First-principles data

- hydrogen-covered (100) face of Si₀.₅Ge₀.₅ (2×1 phase, one H bound to each dimer atom), band of the Ge-H stretch of GeH bonded to Ge and two Si (2 modes per cell), 1.2 nm² cell: DFT-PBEsol (remark: not checked against measurements; one random arrangement of the alloy; rough, from few k-points) in-plane infrared intensity I_x + I_y per cell 77 km/mol
- (0001) face of beta-Si₃N₄ carrying 6.0 NH₂ sites and 6.0 NH sites per nm², band of the scissor of NH2 bonded to two Si (one mode per cell) at the reacting site before the step N-MoF5* + N2H4 → N-MoF4(NHNH2)* + HF (earlier: MoF6 binds at N-H and loses F as HF; one surface proton had also moved), 1.5 nm² cell: r2SCAN+rVV10 (remark: not checked against measurements) per-cell infrared absorption intensity for light polarized normal to the surface 22 km/mol
- hydroxylated (1̄11)-oriented monoclinic HfO₂ surface with 2.3 × 10¹⁴ terminal and 2.3 × 10¹⁴ bridging OH per cm², band of the bend of OH bonded to two Hf (the 2nd highest in wavenumber of 3 such; one mode per cell) at the reacting site after the step OH* + EtSH → SEt* + H2O, 1.3 nm² cell: DFT-PBEsol (remark: not checked against measurements; the product may have lower forms) per-cell infrared absorption intensity for light polarized normal to the surface 15 km/mol
- hydroxylated α-Al₂O₃(0001) with a bridging OH density of 15.3 nm⁻², band of the bend of OH bonded to two Al (the 3rd highest in wavenumber of 4 such; 2 modes per cell) at the reacting site before the step O-H* + SiMe3Cl → O-SiMe3* + HCl, 1.4 nm² cell: HSE06-D3(BJ) (remark: not checked against measurements; less sure, as it couples to atoms that were held) per-cell infrared absorption intensity for light polarized normal to the surface 4.5 km/mol
- otherwise hydrogen-covered germanium (110) face, band of the rock of SiH2 bonded to C and Ge (mixed with the rock of CH3 bonded to Si; one mode per cell) at the reacting site after the step SiH3CH3(g) → SiH2CH3* + H* (at two bonded surface atoms (bare Ge and bare Ge)), 1.4 nm² cell: rev-vdW-DF2 (remark: not checked against measurements; the product may have lower forms) per-cell infrared absorption intensity for light polarized normal to the surface 0.2 km/mol
- low-cristobalite SiO₂(101) (single-silanol coverage: 4.9 nm⁻²), band of the antisymmetric Hf-O stretch of O bonded to C and Hf (one mode per cell) at the reacting site after the step O-H* + Hf(OMe)4 → O-Hf(OMe)3* + MeOH, 1.6 nm² cell: r2SCAN+rVV10 (remark: not checked against measurements; the product may have lower forms; less sure, as it couples to atoms that were held) per-cell infrared absorption intensity for light polarized normal to the surface 3.6 km/mol
- otherwise H-covered Si(110), band of the Si-Cl stretch of Cl bonded to Si (mixed with the motion of the slab's own bonds; one mode per cell) at the reacting site before the step Cl* + H* → HCl(g) (at two bonded surface atoms (Si-Cl and Ge-H)), 1.3 nm² cell: rev-vdW-DF2 (remark: not checked against measurements) per-cell infrared absorption intensity for light polarized normal to the surface 14 km/mol
- AlN(10-10), with one NH2 on each top Al and one H on each top N, band of the N-C stretch of CH3 bonded to N (the 3rd highest in wavenumber of 3 such; 2 modes per cell) at the reacting site after the step N-H* + Hf(NEtMe)4 → N-Hf(NEtMe)3* + HNEtMe, 0.9 nm² cell: DFT-PBEsol (remark: not checked against measurements; the product may have lower forms) per-cell infrared absorption intensity for light polarized normal to the surface 6.1 km/mol